r2SCAN linear response gives vanadium rhenium fluoride (VReF6) [No. 123] a spin-wave bandwidth (linear response) of 138 meV, a Weiss constant θ from linear-response Jij of -422 K and a spin-wave velocity (linear response) of 46.4 km/s.
hybrid DFT (HSE06) gives T12-Si a computed VBM–CBM gap of 1.38 eV. Experiment gives Si (diamond structure, Fd-3m) a band gap of 1.12 eV.
DFT (r2SCAN) gives CsPS3 [No. 71] a D_calc of 2.73 g/cm³, a signed distance to the hull of all other phases (positive above) of -86 meV per atom and a cohesive energy per atom of 3.43 eV per atom.
PBE0 gives lithium thorium fluoride (Li2ThF6) [No. 150] a magnetization M of 0.00 Bohr magnetons per atom.